K<sub>3</sub>Nb(O<sub>2</sub>)<sub>4</sub> (potassium tetraperoxoniobate) (I-42m) was studied in DD-r2SCANH with spin-orbit coupling, where its smallest vertical gap relative to the band gap E<sub>g</sub>, both from DD-r2SCANH equals 0.16 eV.
Measurements on NaIO3(H2O) (phase not stated) find a formation enthalpy of -186.3 kcal/mol, or -1.0098 eV/atom (298 K). Within r2SCAN+rVV10, NaIO<sub>3</sub>·H<sub>2</sub>O (P1) is found to have an enthalpy of formation of -0.99 eV per atom.
Na<sub>2</sub>PtS<sub>2</sub> (C2/m) was studied in r2SCAN+rVV10, where its enthalpy of formation equals -1.01 eV per atom.
CsPb<sub>2</sub>Ta<sub>3</sub>O<sub>10</sub> (P4/mmm) was studied in r2SCAN meta-GGA, where its m*<sub>DOS</sub>,e equals 0.89 m_e, its lightest principal electron mass equals 0.31 m_e, its energy of the next band above the CBM at the same k-point, relative to the CBM equals 0.23 eV, its m*<sub>DOS</sub>,h equals 1.79 m_e, its m<sub>h</sub>* along the lightest direction equals 0.53 m_e and its energy separation to the next band at the valence band maximum equals 0.17 eV.
Within r2SCAN meta-GGA, Na5Si(PO4)3 (R32) is found to have a density ρ of 3.01 g/cc, a decomposition energy (negative if stable) of 20 meV/atom and a crystal binding energy relative to isolated atoms of 5.07 eV per atom.
Within r2SCAN+rVV10, SnS<sub>2</sub> (tin(IV) sulfide) (Fd-3m) is found to have a wavenumber of the softest optical phonon of 63 cm⁻¹ and a highest optical phonon frequency for q → 0 including the nonanalytic term of 340 cm⁻¹.
Ca<sub>2</sub>NdAlO<sub>5</sub> (P4mm) was studied in r2SCAN meta-GGA, where its density ρ equals 4.92 g/cc.
Within r2SCAN+D4, Li3Au(OH)2 (Pmmn) (remark: or more) is found to have a maximum eigenvalue of the hole effective-mass tensor of 50 m_e.
LiSrGaH<sub>6</sub> (F-43m) was studied in r2SCAN+rVV10, where its enthalpy of formation equals -0.28 eV per atom.
RhZr<sub>3</sub>Te<sub>3</sub> (P6<sub>3</sub>/m) was studied in r2SCAN+rVV10, where its cell volume per atom equals 29.1 Å^3/atom.
Na2TaSbO6 (P21/m) was studied in HSE06 hybrid DFT, where its computed energy gap equals 4.35 eV.
Within r2SCAN meta-GGA, Cs<sub>2</sub>H(SH) (Amm2) is found to have a computed direct band gap of 3.28 eV.
Within r2SCAN meta-GGA, ZrTaN<sub>2</sub> (R-3m) is found to have a computed energy gap of 0.00 eV.
Within HSE06 hybrid DFT, NaBa<sub>3</sub>SbO<sub>6</sub> (R-3c) is found to have an enthalpy of formation of -2.33 eV per atom.
Within HSE06 hybrid DFT, Zr<sub>2</sub>COI<sub>2</sub> (P2/c) is found to have a computed direct band gap of 2.12 eV.
Rh2CuSb (Fm-3m) was studied in r2SCAN+rVV10 (remark: the magnetic order is undecided), where its largest local moment equals 0.10 μB, its volume magnetization μ<sub>0M</sub> equals 0.04 T, its unsigned degree of spin polarisation at E<sub>F</sub> equals 27 % and its FM stabilisation energy against the most favourable competing order equals 1 meV per magnetic atom.
Within r2SCAN meta-GGA, RbTaMoO<sub>6</sub> (P4<sub>1</sub>) is found to have a direction-averaged CLTE at 300 K (full QHA with r2SCAN) of 3.4 ppm/°C, a fraction of the positive contribution to thermal expansion canceled by modes with negative Grüneisen parameters at 300 K (r2SCAN) of 51 %, a min. directional CLTE (r2SCAN, 300 K) of -10.7 ppm/°C, a largest principal value of the r²SCAN thermal expansion tensor at 300 K of 10.0 ppm/°C and a coefficient of linear thermal expansion α along the lowest-expansion axis (300 K, r²SCAN) of -10.7 ppm/°C.
Within r2SCAN meta-GGA, BaBi<sub>2</sub>S<sub>4</sub> (Pnma) is found to have a cell volume per atom of 27.5 Å^3/atom.
Within r2SCAN meta-GGA, CaAu<sub>5</sub> (F-43m) is found to have a density ρ of 14.38 g/cc, a decomposition energy (negative if stable) of 1 meV/atom, a crystal binding energy relative to isolated atoms of 3.64 eV per atom and an electronic density of states at the Fermi level N(E<sub>F</sub>) of 0.25 per eV per atom.
LaIO<sub>4</sub> (C222<sub>1</sub>) was studied in r2SCAN+rVV10, where its enthalpy of formation equals -1.89 eV per atom.
KBiHf2O6 (R3) was studied in at 0 K, r2SCAN, where its largest component of the clamped Pockels tensor equals 14.84 pm/V, its clamped (n³r)_max equals 146.7 pm/V and its highest ratio of constant-strain n³r to relative permittivity along the field equals 5.57 pm/V.
GeP2 (Pmc21) was studied in r2SCAN+rVV10, where its cell volume per atom equals 22.3 Å^3/atom.
NdRe<sub>6</sub>Si<sub>2</sub> (P4/mmm) was studied in r2SCAN meta-GGA (remark: 4f moments left out), where its magnetic moment per atom equals 0.00 Bohr magnetons per atom.
Within r2SCAN with the coupling to phonons, Zr<sub>2</sub>TiMoGa<sub>2</sub> (Immm) is found to have an electronic heat capacity coefficient γ<sub>el</sub> (r2SCAN functional) of 14.84 mJ/(mol K²).